Simulation summary

[r2SCAN meta-GGA] a-InGaZnO4 (low density, 5.53 g/cc), O atom (bonded to 2 Ga; to 2 Ga and 1 Zn without the defect; 3.78 Å from the defect) at interstitial H (charge -1; as a hydroxyl; nearest metals Ga at 2.4 Å, In at 2.8 Å, In at 2.8 Å, Ga at 2.9 Å and Zn at 2.9 Å) (remark: such values missed their lab check; a learned potential made the glass; it may ionize in a larger cell; metals trap two of the electrons, and in HSE06 such forms are almost never as stable as charge +1; includes a lasting rearrangement of the glass): quadrupole coupling C_Q of ¹⁷O = 5.70 MHz, field-gradient asymmetry η = 0.73